Simulation summary

Calculations on the band of the O-H stretch of weakly hydrogen-bonded OH bonded to Si (the higher in wavenumber of 2 such; one mode per cell) at the reacting site before the step O-HfBr3* + H → O-HfBr2* + HBr (earlier: HfBr4 binds at O-H and loses Br as HBr) on (101)-oriented alpha-cristobalite SiO2 with 4.9 Q3 Si-OH surface sites per nm² (simulation cell of 1.6 nm²) with PBEsol (remark: such values missed their lab check in r2SCAN+rVV10) yield a harmonic frequency of 3534 1/cm.
Calculations on the band of the symmetric Ru-C stretch of CH2 bonded to C and two Ru (mixed with the skeletal bend at CH2 bonded to C and two Ru; one mode per cell) at the reacting site after the step ZnEt2 → ZnEt* + Et* on Ru(0001), with a quarter layer of O in hcp hollows (2×2) (simulation cell of 1.0 nm²) with rev-vdW-DF2 (remark: such values missed their lab check in r2SCAN+rVV10; the product may have lower forms) yield a harmonic frequency of 379 1/cm.
Calculations on C on Al's site in wurtzite AlN in P63mc (charge 0, Cs symmetry, local vibrational mode: the 3rd highest of 3, mostly of atoms other than the defect's C, in a phonon gap) with RPBE at r2SCAN's lattice (remark: its lab check passed, but had no case like this) yield a harmonic vibrational frequency of 586 1/cm.
With PBEsol, we obtain for the band of the Hf-O stretch of OH bonded to two Hf (mixed with the bend of OH bonded to two Hf; one mode per cell) at the reacting site after the step (O)2HfCl2* + H2O → (O)2HfCl(OH)* + HCl (earlier: HfCl4 binds at O-H and loses Cl as HCl, then the grafted group loses Cl as HCl to another O-H) on hydroxylated m-HfO2(-111) surface (OH coverage: 2.3 nm⁻² terminal, 2.3 nm⁻² bridging) (simulation cell of 1.3 nm²) (remark: such values missed their lab check in r2SCAN+rVV10; the product may have lower forms) a harmonic frequency of 596 1/cm.